First-principles data

1. Zn₃Be₂S₄Se (I-4m2), +1.2% shear deformation between [100] and [001]: r2SCAN+D3(BJ)-ATM mean electronic dielectric constant ε∞ 5.372, mean long-wavelength refractive index 2.318
2. In2Ga4AlN7 (Imm2): DFT (r2SCAN) (remark: doubtful) mean electronic dielectric constant ε∞ 6.051, mean long-wavelength refractive index 2.460
3. ordered Mg₀.₂₅Cd₀.₂₅Zn₀.₅Te (Amm2): DFT-PBEsol (remark: doubtful) mean electronic dielectric constant ε∞ 7.458, average κL at 300 K 2.537 W m-1 K-1, average κL at 300 K (isotopically pure) 2.567 W m-1 K-1, mean long-wavelength refractive index 2.731
4. tetragonal yttrium oxyfluoride: DFT (LDA) mean electronic dielectric constant ε∞ 3.447, mean long-wavelength refractive index 1.857, birefringence (ne − no) -0.134 [experiment: refractive index = 1.728 (tetragonal, at 589 nm, middle principal value)]
5. Li2MgCl4 (Cmmm): DFT (r2SCAN) mean electronic dielectric constant ε∞ 2.738, mean long-wavelength refractive index 1.655
6. calcium zinc chloride (CaZnCl₄) (I4₁/a): DFT-PBEsol mean electronic dielectric constant ε∞ 3.479, mean long-wavelength refractive index 1.865, birefringence (ne − no) -0.037
7. ordered Na₀.₅Li₂.₅H₂At (C222): DFT-PBEsol mean electronic dielectric constant ε∞ 4.969, mean long-wavelength refractive index 2.229
8. Ag₂Cs₃Cl₂Br₃ (I4/mmm), uniaxial [110] strain of -2%: DFT-PBEsol mean electronic dielectric constant ε∞ 3.252, mean long-wavelength refractive index 1.803